DFT results

Formula, Space group, Method, Remark, Formation energy [eV per atom]
intermetallic AgAuPdSn, Pmn21, rSCAN, doubtful: it includes the strain energy of another functional's geometry, -0.18